DFT results

CoFe6, (11-20) surface slab, ≈10-Å-thick layer, film plane {321} in the underlying cubic frame | HSE06 | near-Fermi-level density of states (DOS, window half-width ≈ 0.2 eV): 0.345 states/eV per atom | spin polarisation near the Fermi level: -30.51 % | maximum spin magnetic moment on a single atom: 3.178 μB
VTaN in P3m1, (11-20)-oriented surface, t_film = 4.5 Å | r2SCAN+SOC | near-Fermi-level density of states (DOS, window half-width ≈ 0.2 eV): 0.552 states/eV per atom
Ga3AgBa in I4mm, (100)-oriented surface, t_film = 6.7 Å | PBEsol (remark: doubtful) | near-Fermi-level density of states (DOS, window half-width ≈ 0.2 eV): 0.699 states/eV per atom
Sr2Ni3 in P-3m1, (11-20) surface, 8.1 Å film | r2SCAN | near-Fermi-level density of states (DOS, window half-width ≈ 0.2 eV): 1.138 states/eV per atom
ZrY2Sb3 in I4/mmm | r2SCAN | near-Fermi-level density of states (DOS, window half-width ≈ 0.2 eV): 0.362 states/eV per atom
Zn5Pd6Fe in C2/m, (100)-oriented surface, t_film = 6.5 Å | r2SCAN | near-Fermi-level density of states (DOS, window half-width ≈ 0.2 eV): 0.419 states/eV per atom | spin polarisation near the Fermi level: -25.85 % | maximum spin magnetic moment on a single atom: 3.393 μB
AlRu3Ti2 in P4/mmm, (110)-oriented surface, t_film = 8.6 Å | PBEsol | near-Fermi-level density of states (DOS, window half-width ≈ 0.2 eV): 0.728 states/eV per atom
Hf2AgCu in P4mm, (110) surface, 9.4 Å film | r2SCAN | near-Fermi-level density of states (DOS, window half-width ≈ 0.2 eV): 0.595 states/eV per atom
GaAuZr in P-6m2, (11-20)-oriented surface, t_film = 4.3 Å | r2SCAN+SOC | near-Fermi-level density of states (DOS, window half-width ≈ 0.2 eV): 1.122 states/eV per atom
Mn3Nb2Ti in P4/mmm | mBEEF | near-Fermi-level density of states (DOS, window half-width ≈ 0.2 eV): 0.471 states/eV per atom | maximum spin magnetic moment on a single atom: 0.000 μB
Al3AuRu2 in P4/mmm | PBEsol | near-Fermi-level density of states (DOS, window half-width ≈ 0.2 eV): 0.238 states/eV per atom | G_H: 96.12 GPa | aggregate Young's modulus Y (VRH): 247.0 GPa | second-order elastic constant C11: 312.3 GPa | second-order elastic constant C12: 149.5 GPa | second-order elastic constant C13: 117.9 GPa
Fe3CoNi6 in P21/m, (010) surface, 8.0 Å film | r2SCAN | near-Fermi-level density of states (DOS, window half-width ≈ 0.2 eV): 0.661 states/eV per atom | spin polarisation near the Fermi level: -61.18 % | maximum spin magnetic moment on a single atom: 3.208 μB
AuCu2 in I41/amd, (001) surface, 23.0 Å film | v2-sregTM | near-Fermi-level density of states (DOS, window half-width ≈ 0.2 eV): 0.302 states/eV per atom
Bi2Sn3PdSr3, (10-10) surface slab, thickness ≈ 14 Å, indices referred to the ordered cell, Eu substituted for the outermost Sr | r2SCAN | near-Fermi-level density of states (DOS, window half-width ≈ 0.2 eV): 0.845 states/eV per atom | spin polarisation near the Fermi level: 66.33 % | maximum spin magnetic moment on a single atom: 6.542 μB
V5Cr4Zn in P4/mmm, (110) surface, 6.2 Å film | PBEsol | near-Fermi-level density of states (DOS, window half-width ≈ 0.2 eV): 1.192 states/eV per atom
Li2CdSb in Fm-3m, (110) surface, 9.5 Å film | LDA | near-Fermi-level density of states (DOS, window half-width ≈ 0.2 eV): 0.325 states/eV per atom
GaAuMg2Sr in I4mm, (100)-oriented surface, t_film = 6.6 Å | r2SCAN | near-Fermi-level density of states (DOS, window half-width ≈ 0.2 eV): 0.581 states/eV per atom
Sc2Zr2N3, (001) film, about 11 Å thick (on the ordered crystal's own axes) | PBEsol | near-Fermi-level density of states (DOS, window half-width ≈ 0.2 eV): 0.590 states/eV per atom
Ru2CoCuAl2 in P4/mmm, (110) surface, 8.2 Å film | WC | near-Fermi-level density of states (DOS, window half-width ≈ 0.2 eV): 1.027 states/eV per atom
Ir2Ti2Y in I4/mmm, (100)-oriented surface, t_film = 8.4 Å | MVS | near-Fermi-level density of states (DOS, window half-width ≈ 0.2 eV): 1.106 states/eV per atom
YTaAl in P4/nmm, (100) surface, 6.1 Å film | HSE12 | near-Fermi-level density of states (DOS, window half-width ≈ 0.2 eV): 0.861 states/eV per atom
GaIr2Ca2 in Immm, (100)-oriented surface, t_film = 8.0 Å | LDA | near-Fermi-level density of states (DOS, window half-width ≈ 0.2 eV): 0.751 states/eV per atom
RhIr in Pmmn, (100)-oriented surface, t_film = 12.1 Å | r2SCAN (remark: doubtful) | near-Fermi-level density of states (DOS, window half-width ≈ 0.2 eV): 1.294 states/eV per atom
Sc3TeSe in P2_1/m, (010)-oriented surface, t_film = 7.8 Å | TASK | near-Fermi-level density of states (DOS, window half-width ≈ 0.2 eV): 0.752 states/eV per atom
Al2CuPd2Y3Mg in Amm2, (010)-oriented surface, t_film = 12.3 Å | HSE06 | near-Fermi-level density of states (DOS, window half-width ≈ 0.2 eV): 0.498 states/eV per atom
Pd2Pt4Mg2B, (101) surface slab, film thickness ~9 Å, {111}-oriented with respect to the parent cubic axes, Ag in place of the outermost Mg | HSE06 (remark: doubtful) | near-Fermi-level density of states (DOS, window half-width ≈ 0.2 eV): 0.324 states/eV per atom
InAu5Ca4 in P4/mmm, (110)-oriented surface, t_film = 7.6 Å | HISS | near-Fermi-level density of states (DOS, window half-width ≈ 0.2 eV): 0.449 states/eV per atom
Ga2Au2ScY, (11-20) surface slab, thickness ≈ 9 Å, Ag substituted for the outermost Au | HSE06 | near-Fermi-level density of states (DOS, window half-width ≈ 0.2 eV): 0.351 states/eV per atom
MgLaPt4Al2 in R-3m | PBEsol | near-Fermi-level density of states (DOS, window half-width ≈ 0.2 eV): 0.379 states/eV per atom | G_H: 45.72 GPa | aggregate Young's modulus Y (VRH): 123.1 GPa | second-order elastic constant C11: 215.6 GPa | second-order elastic constant C12: 126.9 GPa | second-order elastic constant C13: 88.55 GPa
Co2SrSb2 in I4/mmm | BEEF-vdW | near-Fermi-level density of states (DOS, window half-width ≈ 0.2 eV): 0.528 states/eV per atom | spin polarisation near the Fermi level: 5.19 % | maximum spin magnetic moment on a single atom: 0.838 μB
copper bismuthate (Bi2CuO4) in I4/mmm, (100)-oriented surface, t_film = 3.9 Å | HISS | near-Fermi-level density of states (DOS, window half-width ≈ 0.2 eV): 0.121 states/eV per atom
Ti3Ni2Si4 in C2/m | v2-sregTM | near-Fermi-level density of states (DOS, window half-width ≈ 0.2 eV): 0.489 states/eV per atom